First-principles data

DFT-r2SCAN run on orthorhombic Zr3TiIn (space group Cmcm, no. 63) finished: plasma frequency = 2.63 eV, rms band velocity at the Fermi level = 2.42 ×10⁵ m/s, interconnect figure of merit ρλ = 18.7 ×10⁻¹⁶ Ω m², minimum plasma frequency = 1.92 eV, max. plasma freq. = 3.02 eV, resistivity scaling figure of merit ρλ for the best axis = 15.0 ×10⁻¹⁶ Ω m²